{"compound": "bare W(110)", "system": "reaction Mo(MeCp)(CO)2(NO) → O* + C8H7MoNO2* (Mo(MeCp)(CO)2(NO) = dicarbonyl(methylcyclopentadienyl)(nitrosyl)molybdenum) at a full inhibitor layer of acetylacetone (enol) (bound by Hacac → C5H7O2* + ½ H2; 2.7 per nm²), 1.48 nm² cell, gas at 10 Pa", "method": "transition-state theory on r2SCAN+rVV10", "remark": "not checked against measurements; a spectator ligand has slipped on or left its metal; from a constrained structure, not a true saddle; the top may be a constrained point on the way into the layer; with estimated vibrations", "log10 of the net rate per site in s⁻¹ at 150 °C, ignoring competing reactions": -7.5, "log10 of the net rate per site in s⁻¹ at 250 °C, ignoring competing reactions": -7.0, "log10 of the net rate per site in s⁻¹ at 350 °C, ignoring competing reactions": -6.6}
{"compound": "amorphous SiO2 with 4.1 OH per nm²", "system": "reaction [C4H12NSi]* + Ru(acac)2(CO)2 → [C4H12NSi]Ru(acac)2(CO)* + CO (Ru(acac)2(CO)2 = bis(acetylacetonato)dicarbonylruthenium) at a full inhibitor layer of bis(dimethylamino)dimethylsilane (bound by SiMe2(NMe2)2 + H* → SiC4H12N* + C2H7N; 2.1 per nm²), less one molecule per cell,, 1.45 nm² cell, gas at 10 Pa", "method": "transition-state theory on r2SCAN+rVV10", "remark": "not checked against measurements; one patch of a glass that a learned potential made; the reference layer relaxed to a lower form; the slab has a lower form; with estimated vibrations", "log10 of the net rate per site in s⁻¹ at 150 °C, ignoring competing reactions": -19.3, "log10 of the net rate per site in s⁻¹ at 250 °C, ignoring competing reactions": -16.2, "log10 of the net rate per site in s⁻¹ at 350 °C, ignoring competing reactions": -14.1}
{"compound": "clean Ru(0001)", "system": "reaction HfCp(NMe2)3 → C11H22HfN3* + H* (by C-H scission; HfCp(NMe2)3 = (cyclopentadienyl)tris(dimethylamido)hafnium) at a full inhibitor layer of 1,2,4-triazole (bound by triazole → C2H3N3*; 3.8 per nm²), less one molecule per cell,, in-plane cell area 1.57 nm², pressure of the gas 10 Pa", "method": "transition-state theory on optB88-vdW//r2SCAN+rVV10", "remark": "not checked against measurements; assumes that the H is carried off; with estimated vibrations", "log10 of the net rate per site in s⁻¹ at 150 °C, ignoring competing reactions": -1.3, "log10 of the net rate per site in s⁻¹ at 250 °C, ignoring competing reactions": -2.3, "log10 of the net rate per site in s⁻¹ at 350 °C, ignoring competing reactions": -3.0}
{"compound": "a-Si3N4 with 4.3 NH2/nm² and 4.3 NH/nm²", "system": "reaction NH2* + Hthd → thd* + NH3 (Hthd = 2,2,6,6-tetramethyl-3,5-heptanedione (enol)), in-plane cell area 2.33 nm², pressure of the gas 10 Pa", "method": "transition-state theory on rev-vdW-DF2//r2SCAN+rVV10", "remark": "this method missed its lab check on sticking probabilities; a higher saddle may lie on the way; an upper limit; its edge-sharing tetrahedra may be unusually reactive; one patch of a glass that a learned potential made; the slab has a lower form", "log10 of the net rate per site in s⁻¹ at 150 °C, ignoring competing reactions": -6.5, "log10 of the net rate per site in s⁻¹ at 250 °C, ignoring competing reactions": -5.7, "log10 of the net rate per site in s⁻¹ at 350 °C, ignoring competing reactions": -5.1, "log10 of the net rate per site in s⁻¹ at 450 °C, ignoring competing reactions": -4.7}
{"compound": "clean Cu(111)", "system": "reaction [C4H9S]* + MoO2Cl2 → Cl* + [C4H9S]MoO2Cl at a full inhibitor layer of butanethiol (bound by BuSH → C4H9S* + ½ H2; 6.1 per nm²), in-plane cell area 1.48 nm², pressure of the gas 10 Pa", "method": "transition-state theory on optB88-vdW//r2SCAN+rVV10", "remark": "not checked against measurements; a lower path may exist; from a constrained structure, not a true saddle; with estimated vibrations", "log10 of the net rate per site in s⁻¹ at 250 °C, ignoring competing reactions": -17.4, "log10 of the net rate per site in s⁻¹ at 400 °C, ignoring competing reactions": -13.6, "log10 of the net rate per site in s⁻¹ at 550 °C, ignoring competing reactions": -11.2}
{"compound": "TiN (100), bare", "system": "reaction MoOF4 → MoOF3* + F* at a full inhibitor layer of aniline (bound by aniline → C6H6N* + ½ H2; 4.5 per nm²), less one molecule per cell,, in-plane cell area 1.78 nm², pressure of the gas 10 Pa", "method": "transition-state theory on optB88-vdW//r2SCAN+rVV10", "remark": "not checked against measurements; from a constrained structure, not a true saddle; with estimated vibrations", "log10 of the net rate per site in s⁻¹ at 250 °C, ignoring competing reactions": 4.2, "log10 of the net rate per site in s⁻¹ at 400 °C, ignoring competing reactions": 4.2, "log10 of the net rate per site in s⁻¹ at 550 °C, ignoring competing reactions": 4.1}
{"compound": "amorphous HfO2 surface with an OH density of 6.7 nm⁻²", "system": "reaction O-H* + Hf(NMe2)4 → O-Hf(NMe2)3* + HNMe2 (Hf(NMe2)4 = tetrakis(dimethylamido)hafnium) at a full inhibitor layer of (diethylamino)trimethylsilane (bound by SiMe3(NEt2) + H* → SiC3H9* + C4H11N; 2.5 per nm²), less one molecule per cell,, in-plane cell area 1.19 nm², pressure of the gas 10 Pa", "method": "transition-state theory on r2SCAN+rVV10", "remark": "not checked against measurements; from a constrained structure, not a true saddle; includes a rearrangement of the surface; one patch of a glass that a learned potential made; the top may be a constrained point on the way into the layer; with estimated vibrations", "log10 of the net rate per site in s⁻¹ at 150 °C, ignoring competing reactions": 4.1, "log10 of the net rate per site in s⁻¹ at 250 °C, ignoring competing reactions": 3.7, "log10 of the net rate per site in s⁻¹ at 350 °C, ignoring competing reactions": 2.8}
{"compound": "Cu2O(100) surface bearing 5.6 bridging OH groups per nm², representing the native oxide of copper", "system": "reaction Mo(C6H6)2 → C12H11Mo* + H* (by C-H scission), in-plane cell area 1.43 nm², pressure of the gas 10 Pa", "method": "transition-state theory on optB88-vdW//r2SCAN+rVV10", "remark": "r2SCAN+rVV10 missed its lab check on sticking probabilities; a by-product's leaving isn't counted; a lower path may exist; a structure isn't fully relaxed; the product can fall back, so it assumes a further step that takes 1 s", "log10 of the net rate per site in s⁻¹ at 150 °C, ignoring competing reactions": -7.3, "log10 of the net rate per site in s⁻¹ at 250 °C, ignoring competing reactions": -5.8, "log10 of the net rate per site in s⁻¹ at 350 °C, ignoring competing reactions": -5.5, "log10 of the net rate per site in s⁻¹ at 450 °C, ignoring competing reactions": -6.3}
{"compound": "clean Mo(110)", "system": "reaction MoOCl4 → MoOCl4* (between the inhibitors) at a full inhibitor layer of butanethiol (bound by BuSH → C4H9S* + ½ H2; 5.9 per nm²), in-plane cell area 1.54 nm², pressure of the gas 10 Pa", "method": "transition-state theory on optB88-vdW//r2SCAN+rVV10", "remark": "not checked against measurements; each molecule is taken to wait as the bound ion; from a constrained structure, not a true saddle; the adsorbed precursor is ionized, so this holds only at about one per cell; the inhibitors move aside, over an unknown barrier; the top may be a constrained point on the way into the layer; with estimated vibrations", "log10 of the net rate per site in s⁻¹ at 250 °C, ignoring competing reactions": -11.2, "log10 of the net rate per site in s⁻¹ at 400 °C, ignoring competing reactions": -6.3, "log10 of the net rate per site in s⁻¹ at 550 °C, ignoring competing reactions": -5.2}